{"formula": "LaRu2GeN", "sg": "Cmcm", "case": "(100) surface, 5.9 Å film", "xc": "EV93", "WF [eV]": 3.4}
{"formula": "YFe2GeP(100) surface", "sg": "I4mm", "case": "film thickness 7.7 Å", "xc": "SOGGA", "remark": "doubtful", "WF [eV]": 4.2}
{"formula": "CaHg2(11-20) surface", "sg": "P6/mmm", "case": "film thickness 9.8 Å", "xc": "BLYP", "WF [eV]": 2.2}
{"formula": "Mg2Sc2Ag3(0001) surface", "sg": "R-3m", "case": "film thickness 7.1 Å", "xc": "r2SCAN+SOC", "remark": "doubtful", "WF [eV]": 3.7}
{"formula": "In2Ga2PSb3(11-20) surface", "sg": "R-3m", "case": "film thickness 4.0 Å", "xc": "r2SCAN+SOC", "WF [eV]": 4.6}
{"formula": "PdAg8", "sg": "I4/mmm", "case": "(110) surface, 12.1 Å film", "xc": "hybrid DFT (HSE06)", "WF [eV]": 4.1}
{"formula": "InSbSSe2", "case": "v(In)^{×} in a sheet, 35-atom simulation cell", "xc": "DFT-PBEsol", "remark": "doubtful: the cells may differ in a second way, such as a distortion that only some of them made, so their differences needn't come from the stated change", "WF [eV]": 5.5}
{"formula": "SrMgTiPt2", "sg": "I-4m2", "case": "(100) surface, 8.5 Å film", "xc": "r2SCAN+SOC", "WF [eV]": 3.3}
{"formula": "Sc3Ru2Pt", "case": "film, in (101) orientation,, slab thickness ca. 12 Å, Miller indices {310} in the underlying cubic lattice, Rh substitution at the outermost Ru positions", "xc": "DFT-PBEsol", "WF [eV]": 3.4}
{"formula": "Ti2V3Si4(010) surface", "sg": "P21/c", "case": "film thickness 9.6 Å", "xc": "DFT (LDA)", "WF [eV]": 4.0}
{"formula": "Pt4In", "case": "film, in (100) orientation,, slab thickness ca. 9 Å, Miller indices {310} in the underlying cubic lattice, Ir substitution at the outermost Pt positions", "xc": "DFT (r2SCAN)", "WF [eV]": 4.9}
{"formula": "Zr2Ni4GaSb(10-10) surface", "sg": "P-3m1", "case": "film thickness 10.7 Å", "xc": "DFT-PBEsol", "WF [eV]": 3.7}
{"formula": "SnSi6C", "sg": "Cm", "case": "(010) surface, 9.1 Å film", "xc": "DFT (LDA)", "WF [eV]": 4.8}
{"formula": "HgI2", "case": "In(Hg) in a sheet, sublattice concentration 1/8", "xc": "BEEF-vdW", "WF [eV]": 5.0}
{"formula": "CoPt2Pd", "sg": "R-3m", "case": "(11-20) surface, 4.1 Å film", "xc": "WC", "WF [eV]": 4.7}
{"formula": "NbRu3", "case": "film, in (0001) orientation,, ~9 Å thick", "xc": "DFT-PBEsol", "WF [eV]": 4.6}
{"formula": "Hf3SiN", "case": "(110) film, about 10 Å thick (on the ordered crystal's own axes), with Ti for the outermost Hf", "xc": "DFT (r2SCAN)", "remark": "doubtful", "WF [eV]": 3.5}
{"formula": "MnFeS3(110) surface", "sg": "P21/m", "case": "film thickness 11.2 Å", "xc": "DFT-PBEsol", "remark": "doubtful", "WF [eV]": 4.4}
{"formula": "Sc3NiZn2", "sg": "P4/mmm", "case": "(110) surface, 4.6 Å film", "xc": "DFT (LDA)", "WF [eV]": 3.1}
{"formula": "LaNiAgSi2", "sg": "P4/nmm", "case": "(100) surface, 8.3 Å film", "xc": "HISS", "WF [eV]": 4.0}
{"formula": "NbRhAu(100) surface", "sg": "I4mm", "case": "film thickness 8.4 Å", "xc": "DFT (LDA)", "WF [eV]": 4.3}
{"formula": "RuRh3(10-10) surface", "sg": "P63/mmc", "case": "film thickness 9.3 Å", "xc": "HISS", "WF [eV]": 5.0}
{"formula": "Ti5Ru(10-10) surface", "sg": "P63/mmc", "case": "film thickness 4.7 Å", "xc": "DFT (r2SCAN)", "WF [eV]": 3.9}
{"formula": "Fe6Ga(0001) surface", "sg": "R-3m", "case": "film thickness 5.7 Å", "xc": "DFT (r2SCAN)", "WF [eV]": 3.8}